Compound  Space group  System  Method  Remark  Result
Au3AgSn3  R-3  Cd substituting for Ag, 1 in 4  r2SCAN  -  unit cell dimension a 8.116 Å; lattice parameter c 17.53 Å; mean distance between the dopant and its 12 nearest neighbours 3.117 Å; relative change in volume per atom 0.776 %
monoclinic Mg4Ni2PdCu  No. 12  -  MACE-MPA-0 (machine-learned potential)  -  formation energy referenced to the R-3m phases of Mg4Pd3Cu and Mg4Ni3Cu 6.807 meV/atom
rhombohedral Co2ZnSn4(10-11) surface  No. 166  7.2 Å thick film  r2SCAN  -  surface energy per unit area 0.92 J/m^2
BaPt2In  P63/mmc  Sr substituting for Ba, 1 in 8  r2SCAN+SOC  doubtful  N(E) within ~0.4 eV of EF 0.384 states/eV per atom
cubic Sr2SiGeS6  No. 225  -  SevenNet-l3i5 (machine-learned potential)  doubtful: the cell and its end members may not have kept one structure  formation energy referenced to the Pm-3m phases of SrSiS3 and SrGeS3 -29.66 meV/atom
tetragonal AuSnSb2(110) surface  No. 122  9.0 Å thick film  HSE06  doubtful: it includes the strain energy of another functional's geometry  surface energy per unit area 0.36 J/m^2
orthorhombic In5Bi2Te  No. 42  neutral V_{In} (next to 4 In and 1 Te), 32 atoms/cell  PBEsol  -  N(E) within ~0.4 eV of EF 0.417 states/eV per atom
orthorhombic In3AsSSe2(100) surface  No. 31  6.2 Å thick film  r2SCAN+D3(BJ)-ATM  -  ionization potential 5.79 eV
triclinic Sr7Ca3(001) surface  No. 2  10.2 Å thick film  PBEsol  -  surface energy per unit area 0.50 J/m^2
Ta2Mo3S10  -  neutral V_{S} (site 1 of 5) in a sheet, 30 atoms/cell  r2SCAN  -  thickness d from the bottommost to the topmost atom 3.259 Å; average outward displacement of the defect's nearest neighbors 0.172 Å; largest host-atom relaxation distance 0.377 Å
Mg3Cd3Zn2Se8  P-4  neutral Cd vacancy (site 2 of 2), 32-atom cell  r2SCAN  doubtful: the moment doesn't fit the electron count, so bands are partly filled on this k-mesh  calculated widest DOS gap near the Fermi level EF 1.673 eV; calculated occupied-unoccupied gap 0.000 eV
RbSrCl2Br  P4/mbm  (100) surface, 3.8 Å film  PBEsol  -  surface energy per unit area 0.26 J/m^2